First-principles data

r2SCAN predicts that Mn5Ge3B in P63/mcm has a total magnetic moment per atom of 1.47 μB per atom.
r2SCAN gives Ni3MgLi2O8 in P4_332 a total magnetic moment per atom of 0.00 μB per atom.
r2SCAN gives In4Zr5 in P4/mmm (remark: the magnetic order is undecided) a total magnetic moment per atom of 0.14 μB per atom.
r2SCAN gives Ru7Ti6Mg in R-3 a total magnetic moment per atom of 0.00 μB per atom.
HSEsol predicts that Sc2MgO4 in P4_122 has a total magnetic moment per atom of 0.00 μB per atom.
r2SCAN predicts that Zn3Pt4Ta in P4/mmm has a total magnetic moment per atom of 0.00 μB per atom.
r2SCAN gives Ni3LaGe3 in P4/nmm a total magnetic moment per atom of 0.00 μB per atom.
r²SCAN+rVV10 predicts that CsZr8W44Bi8 in P4/mmm has a total magnetic moment per atom of 0.00 μB per atom.